Calculated properties

According to PBEsol, Al<sub>4</sub>N<sub>2</sub>PSb (Pm) has a calculated band gap of 0.00 eV. According to r2SCAN+SOC, Y4AsS3 (I4/mmm) (on the lattice of Y4SbS3) has a calculated band gap of 0.00 eV. Experiment gives unstrained CdSe (hexagonal, P63mc) a band gap of 1.74 eV. According to PBEsol, hexagonal cadmium selenide (+2% biaxial strain in the (10-10) plane) has a calculated band gap of 0.39 eV. According to HSE06, FeGe3Se2Te2 (Cm) (remark: not the ground state; doubtful: it relaxed to a cell whose proportions differ from the given one's by over 8%) has a calculated band gap of 0.81 eV.